First-principles data

Crystal & Functional & Energy relative to the starting structure [eV] \\
\hline
Si: silicon with 1 B and 1 F added, and 3 Si removed, in charge state −1, structure f6c192 & PBEsol & -0.12 \\